SrMg₃PbN₄ (Cm), under uniaxial strain of +1.5% in the [001] direction; PBEsol; strain energy per atom 0.790 meV per atom; uniaxial stress (+ tensile, − compressive) 1.095 GPa